Compound	Theory	Result
corundum-type Mg4Nb2O9(0001) covered by cubic ThN(100)	r2SCAN+rVV10	shortest distance across the interface 2.17 Å; interfacial dipole energy 0.15 eV
Fd-3m LaRh2(100) on Pnma Sb2S3(100)	r2SCAN+rVV10	shortest distance across the interface 2.27 Å; interfacial dipole energy -1.85 eV
hexagonal BeO(0001)A covered by cubic LaRu2(111)	r2SCAN+rVV10	shortest distance across the interface 2.22 Å; interfacial dipole energy 0.15 eV
P63/mmc Cd(10-11) on Fm-3m CoO(100)	r2SCAN+rVV10	shortest distance across the interface 2.49 Å; interfacial dipole energy 0.54 eV
chalcopyrite AgGaTe2(110) covered by FeB-type ZrGe(001)	r2SCAN+rVV10	shortest distance across the interface 2.62 Å; interfacial dipole energy -0.63 eV
R32 Ni3S2(10-11) on Pm-3m KMgH3(100)	r2SCAN+rVV10	shortest distance across the interface 1.56 Å
wurtz-stannite Cu2HgSiS4(110) covered by bcc W(100)	r2SCAN+rVV10	shortest distance across the interface 2.34 Å; interfacial dipole energy -0.06 eV
tetragonal Ca4As2O(101) covered by orthorhombic NiGe(001)	r2SCAN+rVV10	shortest distance across the interface 2.47 Å; interfacial dipole energy 2.15 eV
cubic BAs(110) covered by orthorhombic Cu3Sn(100)	r2SCAN+rVV10	shortest distance across the interface 2.14 Å; interfacial dipole energy -0.30 eV
P6/mmm HfB2(0001) on P-3m1 SrMg2Bi2(0001)	r2SCAN+rVV10	shortest distance across the interface 2.98 Å; interfacial dipole energy 2.11 eV
hexagonal Sc2O2S(0001) covered by tetragonal YB4(100)	r2SCAN+rVV10	shortest distance across the interface 2.19 Å; interfacial dipole energy 0.10 eV
sillenite Bi12SiO20(110) covered by cubic C(110)	r2SCAN+rVV10	shortest distance across the interface 1.35 Å
Pm-3m FeNi3(110) on P2/c NiWO4(120)	r2SCAN+rVV10	shortest distance across the interface 1.87 Å; interfacial dipole energy -1.16 eV
orthorhombic Si2CN4(100) covered by CsCl-type HoHg(100)	r2SCAN+rVV10	shortest distance across the interface 2.29 Å; interfacial dipole energy -0.67 eV
I4/mcm W5Si3(101) on Pnna SnWO4(010)	r2SCAN+rVV10	shortest distance across the interface 1.92 Å; interfacial dipole energy 0.51 eV
P-AuBr(001) covered by hexagonal Zr5Si3(10-10)	r2SCAN+rVV10	shortest distance across the interface 2.35 Å; interfacial dipole energy -1.81 eV